Simulation summary

1. C₂₂H₂₄S₂ [P-1], at a pressure of 0.5 GPa: LDA (remark: doubtful) hole conductivity effective mass (directional harmonic mean) 3.444 m_e
2. NiPd₂Cu₂Co₃ [P-4m2]: v2-sregTM net spin moment 0.8 Bohr magnetons per atom
3. Ni3In2 [P-3m1]: WC volume per atom 15 Å^3/atom
4. LuNi3Si2 [P6/mmm], +1.5% biaxial strain in the (0001) plane, other dimensions held: r2SCAN electronic DOS in a window of about ±0.2 eV centered on the Fermi energy 0.593 states/eV per atom, strain energy per atom 6.353 meV atom⁻¹, avg. in-plane stress (+ = tension) 5.138 GPa
5. SnGaPt₆ [Fm-3m], at a pressure of 6 GPa: r2SCAN theoretical bandgap 0.0 eV
6. In₂Pt₅Sc [I4/mmm]: PBEsol electronic DOS in a window of about ±0.2 eV centered on the Fermi energy 0.302 states/eV per atom
7. VO [F-43m]: HSE06 (remark: not the ground state) theoretical bandgap 0.0 eV
8. NiKO₆I [P312], +2.4% strain along the [0001] axis, no transverse cell relaxation: LDA (remark: doubtful) conduction-band effective mass 3.06 m_e
9. Bi₂NiGd [P4/nmm]: PET-OMat-S (machine-learned potential) minimum optical phonon frequency ω_min at the Γ point (imaginary modes negative) -34.18 cm-1
10. C₁₂H₁₀Cl₂CdN₂O₄ [P-1]: LDA conduction-band effective mass 6.15 m_e
11. Ga₂Cu₂YBa [P-3m1]: PET-MAD-S 1.6 (machine-learned potential) minimum optical phonon frequency ω_min at the Γ point (imaginary modes negative) 53.59 cm-1
12. Al₂Fe₂Y [I4/mmm]: HSE06 (remark: doubtful: it relaxed to a cell whose proportions differ from the given one's by over 8%) C44 47.88 GPa, highest spin moment of any atom 2.932 Bohr magnetons
13. SnTi₃ [Pm-3m], (001) plane strained biaxially by +1.6%: PBEsol avg. Fermi velocity v_F 1.886 10⁵ m/s, strain energy per atom 1.295 meV atom⁻¹, avg. in-plane stress (+ = tension) 0.514 GPa
14. Mn2AgAl3 [P4/mmm], -1.5% uniaxial strain along [001]: PBEsol net spin moment 0.7 Bohr magnetons per atom
15. Cu2InAlS2Se2 [P1]: rSCAN conduction-band effective mass 0.15 m_e
16. CsSiN [P4/nmm]: HSE06 (remark: doubtful: the cells may differ in a second way, such as a distortion that only some of them made, so their differences needn't come from the stated change) conduction-band effective mass 2.69 m_e
17. CF₂OS [P2₁/c], (010) plane strained biaxially by -2.25%: HSE06+D3 theoretical direct gap E_g,dir 4.965 eV
18. Mo₂W₂SSe₇ [P3m1], (0001) plane strained biaxially by +0.5%: rev-vdW-DF2 conduction-band effective mass 0.72 m_e
19. Ta2VWN4 [P3m1], -2.4% biaxial strain in the (0001) plane: PBEsol electronic DOS in a window of about ±0.2 eV centered on the Fermi energy 0.233 states/eV per atom, strain energy per atom 29.66 meV atom⁻¹, avg. in-plane stress (+ = tension) -20.56 GPa
20. HfNi2Ru4Zn [Amm2]: r2SCAN electronic DOS in a window of about ±0.2 eV centered on the Fermi energy 0.876 states/eV per atom
21. Ni4IrCu2 [C2/m]: OFR2 electronic DOS in a window of about ±0.2 eV centered on the Fermi energy 1.397 states/eV per atom
22. Ga₆Co₅V [Immm]: SOGGA (remark: doubtful: it includes the strain energy of another functional's geometry) enthalpy of formation -0.3 eV/atom
23. 1T-HfSe2 [P-3m1], +3% uniaxial strain along [0001], other dimensions held: vdW-DF2 hole conductivity effective mass (directional harmonic mean) 0.284 m_e, strain energy per atom 1.876 meV atom⁻¹, uniaxial stress σ (positive in tension) 0.687 GPa
24. Pb₅GaMn₆Zr [P-6m2], using the ZrMn₆GaGe₅ cell parameters: HISS theoretical bandgap 0.0 eV